Computed values

1. reaction Ru(C2H5)Cp(CO)2* + O* → Ru(C2H4)Cp(CO)2* + OH* on Ru(10-15) precovered with 5.9 O per nm², slab area 1.69 × 10⁻¹⁴ cm² per cell: RPBE//rev-vdW-DF2 (remark: the layer rearranges into a higher form than its reference, and a lower one may exist; the search may have missed a lower arrangement of the layer; the clean surface was searched harder than the layer; the clean surface's cell may differ in width; it binds differently on the clean surface) difference in gas-referenced transition-state energy between the covered and clean surfaces (covered − clean) 1.81 eV
2. NH3* → NH2* + H* on ethylbenzene-precovered Mo(110) (1.1 molecules/nm²), 1.75 nm² cell, PhEt: ethylbenzene: RPBE//rev-vdW-DF2 (remark: the clean surface's cell may differ in width) difference in gas-referenced transition-state energy between the covered and clean surfaces (covered − clean) 0.09 eV